amorphous Al2O3 with 7.2 OH per nm², inhibitor layer of (dimethylamino)dimethyl(octyl)silane (bound by SiMe2(nOct)(NMe2) + H* → SiC10H23* + C2H7N), 1.11 nm² cell by optB88-vdW//r2SCAN+rVV10 (remark: r2SCAN+rVV10 missed its lab check on layers' densities and losses; one patch of a glass that a learned potential made; the slab has a lower form) => coverage at saturation, defined by site exhaustion or by further molecules gaining over 0.8 eV less than the first 2.7 molecules per nm²
layered hexagonal AlN alloyed with In (33.3% of the cation sublattice), flat layers imposed, epitaxially strained to the (0001) plane of the wurtzite phase at +3% biaxial strain, single Al32In16N48 SQS by r2SCAN+rVV10 => mean qB(Al) 2.51 e, mean qB(In) 1.63 e, mean qB(N) -2.21 e
bare Ru(0001), ordered monolayer of the thiol C12H23F3S (R-SH → RS* + ½ H2, R = 12,12,12-trifluorododecyl), 3.97 molecules per nm², 1 per cell by optB88-vdW on rev-vdW-DF2 geometries (remark: this kind of calculation missed its lab check; such changes were mostly too negative; noisy by about 0.05 eV) => work function shift relative to the uncoated surface -0.83 eV
AlN, lead dopant on an aluminum site, charge state +1, free-carrier scattering neglected, defect concentration 1 × 10²⁰ cm⁻³ by r2SCAN + T-matrix and Boltzmann transport (remark: this method missed its lab check on dopants that give free carriers; the defect's scattering is probably a little low) => avg. phonon-defect relaxation rate 1/τ_def (f = 2 THz) 18 ns⁻¹, avg. phonon-defect relaxation rate 1/τ_def (f = 3 THz) 890 ns⁻¹, avg. phonon-defect relaxation rate 1/τ_def (f = 4 THz) 150 ns⁻¹, avg. phonon-defect relaxation rate 1/τ_def (f = 6 THz) 61 ns⁻¹, avg. phonon-defect relaxation rate 1/τ_def (f = 8 THz) 81 ns⁻¹, avg. phonon-defect relaxation rate 1/τ_def (f = 12 THz) 85 ns⁻¹
AlSb (space group F-43m), interstitial Fe, with the pure elements as reservoirs by r2SCAN+rVV10 with HSE06 band edges (remark: a lower state may be missing; not checked against measurements) => energy of defect formation with the Fermi level at the gap centre 2.13 eV, most stable charge state with the Fermi level at midgap 1 e
F-decorated O vacancy near the interface of amorphous SiO2 on amorphous InGaZnO4, z = 0.3 Å into amorphous SiO2, with z = 0 at interface 1 by r2SCAN (remark: one site in one model; a nearby site is lower; a lower state of another sort isn't counted; not checked against measurements) => energy required to remove the F atom to a free atom, with the Fermi level at the VBM of amorphous InGaZnO4 4.82 eV, binding energy Eb referenced to an isolated F atom, positive for a bound state, for the Fermi level at the middle of the amorphous InGaZnO4 band gap 5.57 eV, fluorine binding energy (positive when bound, relative to the free atom) for EF at the bottom of the conduction band of amorphous InGaZnO4 6.33 eV
reaction MoCpN* → MoN* + (Cp)* on Mo(110) by harmonic transition-state theory on rev-vdW-DF2 (remark: this method missed its lab check on barriers) => log10 k_fwd (s⁻¹) at 200 °C 3.9, log10 k_fwd (s⁻¹) at 300 °C 5.5, log10 k_fwd (s⁻¹) at 400 °C 6.5, log10 of the backward rate constant in site⁻¹ s⁻¹ at 300 °C and unit coverages 8.0
Al atom inserted into amorphous W64B20N16, atom relaxed after insertion at the largest voids, unweighted mean over sites by RPBE on r2SCAN geometries (remark: the same calculation in r2SCAN missed its lab check; a learned potential made the glass; other atoms move most in some hops; single hops understate the barrier to diffusion) => energy barrier of the most facile single hop 1.25 eV, E_sol(TS) of the lowest-barrier hop, ref. bulk Al 1.78 eV
amorphous In-Ga-Zn-O (In:Ga:Zn = 5:1:3), O atom (of a hydroxyl; neighbours Zn at 1.96 Å (which has 4 O), In at 2.20 Å (6 O), In at 2.63 Å (6 O); H at 0.997 Å; 1.0 Å from the defect) at interstitial H (charge +1; as a hydroxyl; nearest metals Zn at 2.4 Å, In at 2.5 Å, In at 2.8 Å, In at 3.0 Å and In at 3.1 Å), broadened by 1 eV, energy scale aligned to the experimental peak of ZnO by r2SCAN with a full core hole (remark: not checked against measurements; a learned potential made the glass) => cross-section at the top of the only O K-edge NEXAFS peak 1.32 Mb
clean TiN(100) surface, reaction SiH3(nBu) → C4H11Si* + H* (by C-H scission, with the H going to the surface's N; SiH3(nBu) = butylsilane), slab cell with a surface area of 1.16 nm² by r2SCAN+rVV10 => Bader charge on the reacting Ti atom in the transition state 1.84 e, Bader charge on the reacting N atom in the transition state -1.73 e, Bader charge on the reacting C atom in the transition state -1.09 e, Bader charge on the reacting H atom in the transition state 0.31 e
the reaction COH* → CO* + H* on Si-terminated C54-TiSi2(111) by optB88-vdW//rev-vdW-DF2 (remark: not checked against measurements) => ΔEr (each adsorbed species calculated separately) -1.15 eV
the gas-phase reaction HfCp2I2 → HfCp2I + I by r2SCAN-D4//PBE0-D3(BJ) (remark: not checked against measurements) => DH_298 (bond dissociation enthalpy) 292.2 kJ/mol
an O vacancy in amorphous Ga-Zn oxide (Ga:Zn = 5:1), 174-atom sample no. 1, Fermi level at the conduction band minimum, against ½O2 by HSE06 (relaxed in HSE06) (remark: a learned potential made the glass; not checked against measurements) => lowest defect formation energy over all sites, charge state 0 2.75 eV
PtS2 monolayer on a polar CuInP2S6 monolayer, cells: √3×√3 on 1×1, rotation: 30°, strained to fit: polar layer, its dipole: toward PtS2, its contact side: with Cu by rev-vdW-DF2 with spin-orbit coupling (remark: not checked against measurements) => conduction band offset of PtS2 relative to the polar layer -0.609 eV, conduction band minimum of PtS2 relative to the vacuum level below the polar layer -5.276 eV
CH3C(O)CHC(CH2)O adsorbed on the (111) facet of NiSi2 with Si as the terminating layer by r2SCAN+rVV10//rev-vdW-DF2 (remark: the same calculation in rev-vdW-DF2 missed its lab check) => formation energy relative to CH4(g), H2O(g) and H2(g) 4.90 eV
surface reaction Al(CH3)2I_ads → Al(CH3)I_ads + CH3_ads over Cu(111) by optB88-vdW//rev-vdW-DF2 (remark: the same calculation in rev-vdW-DF2 missed its lab check) => forward activation barrier from the adsorbed reactant 0.73 eV, transition-state energy relative to the gas-phase reactant -0.94 eV
gas-phase dissociative electron attachment e⁻ + nHexNH2 → CH3CH2CH2CH2CH2 + CH2NH2⁻, parent molecule: hexylamine by CCSD(T)//ωB97X-D3(BJ) (remark: not checked against measurements) => 0 K thermochemical limit for the reaction 3.99 eV
clean, distorted cubic TaN(100) surface, surface Ta atom (bonded to 5 N, and to Cl of the adsorbate; 0.7 Å below the adsorbate-free surface's top heavy atom) beside intact adsorbed SiMe3Cl, θ = 0.65 nm⁻² by RPBE ΔSCF on r2SCAN+rVV10 geometries (remark: its lab check passed, but had no case like this; the thin slab distorts; the surface is metastable, as it has a lower form; the slab is probably too thin, so it may be 0.4 eV off; at best metastable, as a reacted form is lower) => ΔBE(Ta 4f7/2) vs. the substrate peak -0.08 eV
(111)-plane intrinsic stacking fault in a random In0.75Ga0.25P solid solution with the zinc blende structure, no solute enrichment or depletion by r2SCAN => fault-normal expansion 0.02 Å
single gas-phase pair of neutral O and V atoms, vs. Ecm, classical scattering on the repulsive part of V(r), lowest state found by scalar-relativistic CCSD(T) (remark: not checked against measurements) => MTCS at 100 eV 1.96 Å², MTCS at 300 eV 1.18 Å², MTCS at 1000 eV 0.576 Å², MTCS at 3000 eV 0.238 Å²
amorphous Ga2O3, O atom (neighbours Ga at 1.83 Å (which has 3 O), Ga at 1.89 Å (3 O), Ga at 2.01 Å (6 O); 2.16 Å from the defect) at an O vacancy holding one H (charge 0; as H on metal; the missing O was bonded to 3 Ga; nearest metals Ga at 1.4 Å, Ga at 1.8 Å, Ga at 2.6 Å, Ga at 3.4 Å and Ga at 3.5 Å) by r2SCAN (remark: not checked against measurements; a learned potential made the glass; this form is never the stable one in HSE06) => ¹⁷O isotropic hfcc -43.7 MHz, principal ¹⁷O HFCC (smallest in magnitude) -30.0 MHz, principal value of A(¹⁷O) with the second-largest magnitude -30.3 MHz, largest-magnitude principal value of the ¹⁷O hyperfine tensor -71.0 MHz
otherwise H-covered 4H-SiC(000-1), reaction C2H2(g) → C2H2* (addition to dangling bonds; one C atom bonds to each site) at two neighbouring top atoms (bare C and bare C), 0.98 nm² cell by r2SCAN+rVV10 => zero-point vibrational energy (ZPVE) correction to the adsorption energy of the reactant before it reacts 0.02 eV, ZPE correction to the reaction energy, separated reactants → product 0.19 eV
dissociation of adsorbed Al(CH3)Cl into adsorbed Al(CH3) and Cl on the Al/Co-terminated CoAl(110) surface by optB88-vdW//rev-vdW-DF2 (remark: the same calculation in rev-vdW-DF2 missed its lab check) => forward activation barrier from the adsorbed reactant 0.12 eV
hydroxylated monoclinic ZrO2(-111), with 4.5 bridging OH per nm², carrying the product of O-H* + RuCp2 → O-Ru(C5H5)* + CpH, reaction Ru(C5H5)* + H2 → RuH* + CpH, 10 Pa gas pressure, 1.33 nm² cell by transition-state theory on rev-vdW-DF2//r2SCAN+rVV10 (remark: not checked against measurements; a lower path may exist; the precursor's own reaction is doubtful; with estimated vibrations) => log10 k_fwd (k_fwd in s⁻¹, adsorbed reactant) at 250 °C -9.3